1. surface reaction Ni(CH3NC(CH3)NCH2)_ads → Ni_ads + CH3NC(CH3)NCH2_ads on Ni/Si-terminated NiSi(111): optB88-vdW//rev-vdW-DF2 (remark: the same calculation in rev-vdW-DF2 missed its lab check; the saddle has no imaginary mode on a rigid slab) energy barrier for the surface reaction from the adsorbed initial state 0.88 eV